- PdTa5 in P4/mmm, tetragonal, neutral interstitial He, 24-atom cell: mTASK electronic DOS in a window of about ±0.4 eV centered on the Fermi energy 0.790 states/eV per atom
- Zn2MgSrF8 in Cmmm, orthorhombic, (010) surface plane, 10.6 Å film: hybrid DFT (HSE06) CBM depth below vacuum 2.43 eV
- Sb2Se2Te in R-3m, rhombohedral: MVS theoretical largest E_g near the Fermi energy 0.825 eV, theoretical HOMO-LUMO gap 0.825 eV
- SnCd2Si2O8 in C2/m, monoclinic, neutral Sn self-interstitial, 26-atom cell: DFT (r2SCAN) theoretical largest E_g near the Fermi energy 2.256 eV, theoretical HOMO-LUMO gap 2.256 eV
- IrRhSrGe2 in I-4m2, tetragonal, neutral Ge-on-Rh antisite defect, 25-atom cell: DFT-PBEsol electronic DOS in a window of about ±0.4 eV centered on the Fermi energy 0.400 states/eV per atom
- GaIr7 in Fm-3m, cubic, neutral interstitial C, 32-atom cell, Ga-rich: SevenNet-0 (machine-learned potential) E_form 1.85 eV
- Cs4STe in R-3m: DFT (r2SCAN) volume 52.5 A^3/atom
- WPd2 in I4/mmm, Mo substituting for W, 20% Mo: mBEEF electronic DOS in a window of about ±0.4 eV centered on the Fermi energy 0.696 states/eV per atom
- Ru2BaO6 in Pbam, orthorhombic, (100) surface plane, 6.0 Å film: SCAN+rVV10 (remark: doubtful: it includes the strain energy of another functional's geometry) surface energy 1.01 J/m2
- Pd5YCaGe2 in P4/mmm, tetragonal, As-on-Ge substitution, 1 in 8: DFT (r2SCAN) lattice parameter along the a axis 4.234 Å, c 8.916 Å, average bond length at the dopant site (5 nearest neighbors) 2.476 Å, change in average atomic volume -0.051 %
- Al2Si2O7, (010) film, about 12 Å thick (on the ordered crystal's own axes), with In for the outermost Al: hybrid DFT (HSE06) CBM depth below vacuum 2.78 eV
- MoP2 (molybdenum diphosphide) in Cmc21, orthorhombic, F-on-P substitution (5-fold site), 1 in 24: hybrid DFT (HSE06) (remark: doubtful: it includes the strain energy of another functional's geometry) ΔE_sub 1.67 eV